Computed values

PBEsol gives the band of the antisymmetric N-C stretch of CH3 bonded to N (one mode per cell) at the reacting site after the step SiMe3(NMe2) → SiMe3* + NMe2* on bare buckled-dimer Ge(100)-p(2×2) surface (1.3 nm² per periodic cell) (remark: the product may have lower forms) a ν̃_harm of 1189 cm-1.
r²SCAN predicts that a Zn atom (bonded to 4 O; 2.79 Å from the defect) at an O vacancy holding one H (charge -1; as H on metal; the missing O was bonded to 3 In and 1 Ga; nearest metals Ga at 1.6 Å, In at 1.8 Å, In at 2.3 Å, In at 2.7 Å and In at 3.4 Å) in amorphous In-Ga-Zn oxide (In:Ga:Zn = 3:1:1) (remark: not checked against measurements; a learned potential made the glass; metals trap two of the electrons, and in HSE06 such forms are almost never as stable as charge +1; without the cell's charged background, about 0.2 eV higher per unit of positive charge; with the core hole its sign may differ) has an initial-state ΔBE(Zn 1s) vs. the Zn mean in the defect-free film of 0.33 eV and a ΔE_B(Zn 1s, initial state) with respect to the same site in the defect-free cell of 0.20 eV.
HSE06 ΔSCF on r²SCAN+rVV10 geometries gives a surface Si atom (bonded to 3 N, and to F of the adsorbate; 0.4 Å below the adsorbate-free surface's top heavy atom) beside reacted BF3 (split into BF2 (on N and Si) and F (on Si)) on bare β-Si3N4(0001) (coverage 0.67 per nm²) (remark: its lab check passed, but had no case like this; the surface is metastable, as it has a lower form; other products may be lower) a Si 2p3/2 BE (vs. E_vac of the adsorbate-free surface, one-point calibration to experiment) of 107.71 eV and a Si 2p3/2 chemical shift referenced to the substrate's own Si 2p3/2 line of 0.89 eV.
r²SCAN+rVV10 gives Sn(NMe2)4 adsorbed on Si(111), with one Cl on each top Si atom (0.87 intact molecules per nm²) a surface deformation energy of 0.01 eV, an E(adsorbate in adsorbed geometry) − E(relaxed free adsorbate) of 0.12 eV, an E_int between the deformed adsorbate and surface of -0.70 eV and a nonlocal dispersion component of E_ads of -0.52 eV.
r²SCAN+rVV10 predicts that a C atom (bonded to 3 H and N; one of 2 alike) of intact adsorbed SiH3(NMe2) on uncovered (111) face of copper (surface coverage 1.14 nm⁻²) has a min. C-H bond distance of 1.09 Å, a maximum bond distance r_max(C–H) of 1.10 Å, a bond distance R(C–N) of 1.47 Å and a vertical distance above the highest heavy atom of the adsorbate-free surface of 3.0 Å.
harmonic transition-state theory on r²SCAN+rVV10//rev-vdW-DF2 gives the reaction NH3* → NH2* + H* on Ru(0001) precovered with 1.9 (MeCp) per nm² (1.59 nm² cell) (remark: the same calculation in rev-vdW-DF2 missed its lab check on clean surfaces' barriers) a log10(k_1/s⁻¹), forward step, T = 200 °C of 3.5, a log10(k_1/s⁻¹), forward step, T = 300 °C of 5.1, a log10(k_1/s⁻¹), forward step, T = 400 °C of 6.3 and a 300 °C reverse rate constant per site at unit coverages, log10(k/s⁻¹) of 0.9.
PBEsol predicts that As at the Σ3 (111)[1-10] symmetric tilt grain boundary of bcc Mo (area per solute atom of 0.69 nm²) (remark: only its sign in r2SCAN was checked against measurements) has a Rice-Wang change in work of separation per solute atom, solute at its most stable site on either fracture surface (negative if embrittling) of -1.49 eV.
r²SCAN+rVV10 gives B3-type Al0.75Sc0.25N with cation-site occupancies of 8.33% Zn and 8.33% Hf (zero stress, one Al28Sc12Hf4Zn4N48 special quasirandom structure (SQS)) a volume/cation of 23.61 Å^3.